DFT results

Q: What does optB88-vdW on rev-vdW-DF2 geometries give for an ordered monolayer of the carboxylic acid C19H38O2 (R-COOH → RCOO* + ½ H2, R = octadecyl) on clean Pt(111) (2-molecule cell, 4.28 molecules/nm²) (remark: not checked against measurements; noisy by about 0.05 eV)?
A: The substrate work function before coating is 5.98 eV.

Task: estimate the r²SCAN result for the polar Pca2₁ phase of ZrO2 with 3.12 cat.% La and Cl on 1.56% of anion sites (stress-free, single Zr31LaO63Cl special quasirandom structure, collective polarization reversal through the nonpolar tetragonal intermediate) (remark: not checked against measurements).
Answer: polarization switching barrier 53.1 meV per formula unit, ΔE(reversed − initial), same dopant site occupancy 11.1 meV per formula unit and Psp (half the switching charge along c) 49.7 μC cm⁻²

Q: What does rev-vdW-DF2//r²SCAN+rVV10 give for the etch reaction Fe(s) + 2 HCl(g) + 2 N2H4(g) → FeCl2(N2H4)2(g) + H2(g) of Fe bulk [Im-3m] (remark: only r2SCAN+rVV10 has a lab check's verdict)?
A: The overall reaction energy, normalised to the number of atoms removed is -1.25 eV.

Task: estimate the GGA-PBEsol result for amorphous Ta72C18N10 (a-Ta72C18N10) (melt-and-quench method) (remark: a learned potential made the glass).
Answer: closest N···N contact 2.53 angstrom, min. N-to-C NN distance 2.51 angstrom, min. N-to-Ta NN distance 1.95 angstrom, closest C···C contact 2.59 angstrom, min. C-to-Ta NN distance 2.02 angstrom and closest Ta···Ta contact 2.55 angstrom